| Crystal | Symmetry | Theory | Direct absorption onset at α = 1 μm⁻¹ [eV] | Computed absorption threshold measured from the band-gap energy [eV] | Direct absorption onset at α = 10 μm⁻¹ [eV] | α at 589 nm (direct transitions only) [per μm] | Theoretical maximum power conversion efficiency of a 0.5 μm thick solar cell from direct absorption [%] |
|---|---|---|---|---|---|---|---|
| In₂GaNpBr₆ | R3 | r²SCAN+rVV10 shifted to the HSE06 gap | 3.46 | 0.17 | 4.40 | 0.00 | 0.8 |
| Ba2NiTe3O12 | R-3m | r²SCAN+U shifted to the HSE06 gap | 3.61 | 0.76 | 4.45 | 0.00 | 1.5 |